## Cd$_{2}$Be$_{2}$S$_{3}$Se (#160)
PBEsol results
Debye temperature from elastic constants: 302.2 K

## In$_{2}$AlN$_{2}$As (#156)
r2SCAN+SOC results
volume per atom: 17.5 Å^3/atom